DFT results

formula, symmetry, system, theory, calculated E_g [eV]
aluminum monosulfide (AlS), No. 58, -, HSE06, 2.6
Mg6SO3Se2, No. 1, +2% (100) biaxial strain, DD-RSH-CAM, 3.4
Zn2MgS3, No. 156, -, HSE12, 3.9
TlNO3, R3m, -, HSE12s, 5.1